Cm₆HfO₁₂ (R3̄), at T = 300 K / DFT (r2SCAN) / third- to second-order force ratio F3/F2 in percent at classical thermal displacements: 16 / percentage contribution of four-phonon processes to the scattering of heat-carrying phonons: 4 / percentage contribution of tunneling to thermal conductivity: 7
CrGeTe₃ (R3̄), at T = 600 K / r2SCAN+rVV10 / third- to second-order force ratio F3/F2 in percent at classical thermal displacements: 24 / percentage contribution of four-phonon processes to the scattering of heat-carrying phonons: 11 / percentage contribution of tunneling to thermal conductivity: 2
Y₃O₄Br (Cmcm), at T = 600 K / DFT (r2SCAN) / third- to second-order force ratio F3/F2 in percent at classical thermal displacements: 21 / percentage contribution of four-phonon processes to the scattering of heat-carrying phonons: 15 / percentage contribution of tunneling to thermal conductivity: 12
Pd16S7 (I-43m), at 300 K / DFT (r2SCAN) / third- to second-order force ratio F3/F2 in percent at classical thermal displacements: 23 / percentage contribution of four-phonon processes to the scattering of heat-carrying phonons: 14 / percentage contribution of tunneling to thermal conductivity: 26
Mg₂CoCr₃S₈ (R3̄m), at T = 300 K / DFT (r2SCAN) / third- to second-order force ratio F3/F2 in percent at classical thermal displacements: 16 / percentage contribution of four-phonon processes to the scattering of heat-carrying phonons: 4 / percentage contribution of tunneling to thermal conductivity: 1
MnPdO₄ (C2/m), at T = 300 K / r2SCAN+U+rVV10 / third- to second-order force ratio F3/F2 in percent at classical thermal displacements: 13 / percentage contribution of four-phonon processes to the scattering of heat-carrying phonons: 4 / percentage contribution of tunneling to thermal conductivity: 0.00
AgCrSnS₄ (Imma), at T = 600 K / DFT (r2SCAN) / third- to second-order force ratio F3/F2 in percent at classical thermal displacements: 25 / percentage contribution of four-phonon processes to the scattering of heat-carrying phonons: 18 / percentage contribution of tunneling to thermal conductivity: 12
YbAlO₃ (Pnma), at T = 600 K / DFT (r2SCAN) / third- to second-order force ratio F3/F2 in percent at classical thermal displacements: 17 / percentage contribution of four-phonon processes to the scattering of heat-carrying phonons: 8 / percentage contribution of tunneling to thermal conductivity: 16
SrMo₂O₄(AsO₄)₂ (P2₁/c), at T = 600 K / DFT (r2SCAN) / third- to second-order force ratio F3/F2 in percent at classical thermal displacements: 20 / percentage contribution of four-phonon processes to the scattering of heat-carrying phonons: 20 / percentage contribution of tunneling to thermal conductivity: 51
Tl₂Au₄S₃ (Pmmn), at T = 300 K / DFT (r2SCAN) / third- to second-order force ratio F3/F2 in percent at classical thermal displacements: 23 / percentage contribution of four-phonon processes to the scattering of heat-carrying phonons: 23 / percentage contribution of tunneling to thermal conductivity: 24
Zr3O (R-3c), at 300 K / DFT (r2SCAN) / third- to second-order force ratio F3/F2 in percent at classical thermal displacements: 13 / percentage contribution of four-phonon processes to the scattering of heat-carrying phonons: 4 / percentage contribution of tunneling to thermal conductivity: 1
Sc₂Zr₃Fe₂ (C2/m), at T = 600 K / DFT (r2SCAN) / third- to second-order force ratio F3/F2 in percent at classical thermal displacements: 21 / percentage contribution of four-phonon processes to the scattering of heat-carrying phonons: 5 / percentage contribution of tunneling to thermal conductivity: 7